| Crystal | Symmetry | Case | Functional | Remark | Result |
|---|---|---|---|---|---|
| Y2TaNbO8 | P-4m2, No. 115 | 1:1 superlattice | DFT-PBEsol | - | V/N 14.5 Å³ per atom |
| In2AlGaP2As2 | Pm, No. 6 | 1:1 superlattice | MS2 | - | calculated VBM–CBM gap 0.70 eV |
| NiClBr | - | two-dimensional structure | DFT-HSE06 | doubtful | electron affinity χ 3.77 eV |
| MnPtSe2 | Pmma, No. 51 | - | PET-OMat-S (machine-learned potential) | doubtful: it relaxed to a cell whose proportions differ from the given one's by over 8% | heat of formation -0.19 eV atom⁻¹ |
| Ni2Pt2GeSi3 | Pm, No. 6 | 1:1 superlattice | MACE-MPA-0 (machine-learned potential) | - | heat of formation -0.54 eV atom⁻¹ |
| Fe2CoPt3Ni2 | Pmm2, No. 25 | - | DFT-PBEsol | - | density of states within about 0.4 eV of the Fermi energy 0.840 states/eV per atom; spin polarization near EF -46.73 %; largest local magnetic moment (spin contribution) 3.101 μB |
| VNbAsP | Imm2, No. 44 | - | DFT-PBE | - | heat of formation -0.73 eV atom⁻¹ |
| Zn2PBr | - | two-dimensional structure, 2L, parallel, top-layer Br over bottom-layer Zn | revPBE+D3(BJ) | - | calculated Eg^dir 0.194 eV |
| WSeTe | - | two-dimensional structure, 2L, parallel, top-layer Te over bottom-layer Se | rev-vdW-DF2 | doubtful | electron affinity χ 4.67 eV |
| TiSiGe2 | P-4m2, No. 115 | 3:3 superlattice | DFT (LDA) | - | density of states within about 0.4 eV of the Fermi energy 0.466 states/eV per atom |
| Ni2GeSi | Pmc21 | - | PET-OMat-S (machine-learned potential) | - | heat of formation -0.36 eV atom⁻¹ |
| WSSe | - | two-dimensional structure | DFT-HSE06 | - | calculated VBM–CBM gap 2.40 eV |
| Fe2Ni2Co | P4/m, No. 83 | 1:1 superlattice | MEAM (force field) | - | Voigt–Reuss–Hill shear modulus 77.55 GPa; Young's modulus E in the Hill approximation 205.4 GPa; Poisson's ratio νH in the Hill approximation 0.324; speed of sound (longitudinal, polycrystalline) 5.957 km s⁻¹; vt (polycrystal) 3.037 km s⁻¹; Debye temperature (elastic) 450.5 K |
| HfSiC2 | P63mc, No. 186 | - | DFT-PBEsol | - | V/N 13.0 Å³ per atom |
| Cd2TeSe | P4/nmm, No. 129 | 2:2 superlattice | DFT-PBE | doubtful | density of states within about 0.4 eV of the Fermi energy 0.283 states/eV per atom |
| InGaSSe | - | two-dimensional structure, 2L, parallel, top-layer Se over bottom-layer In | DFT-r2SCAN | doubtful | ionization potential (IP) 6.46 eV |